DFT-r2SCAN gives TaMoSTe3 (space group P3m1) (remark: doubtful: it includes the strain energy of another functional's geometry) an enthalpy of formation of -0.4 eV per atom.
PBE+D3(BJ) gives SnPtS2Se2 (space group P3m1) an enthalpy of formation of -0.4 eV per atom.
PBE+U predicts that monoclinic potassium manganese vanadium oxide KMnV₂O₇ (space group #13) has an enthalpy of formation of -2.3 eV per atom.
PBE+U gives rhombohedral EuAl₂B₂O₇ (space group #167) an enthalpy of formation of -3.2 eV per atom.
PET-OMAD-S (machine-learned potential) gives orthorhombic AuBi₄ intermetallic (space group #68) an enthalpy of formation of 0.0 eV per atom.
DFT-PBEsol predicts that hexagonal Ag₃Cu₃Sn₂ intermetallic (space group #187) has an enthalpy of formation of 0.0 eV per atom.
DFT-PBEsol gives tetragonal HfGeO₄ (space group #113) an enthalpy of formation of -2.6 eV per atom.
DFT-r2SCAN predicts that hexagonal niobium molybdenum selenide NbMo₃Se₈ (space group #187) (remark: doubtful: it includes the strain energy of another functional's geometry) has an enthalpy of formation of -0.8 eV per atom.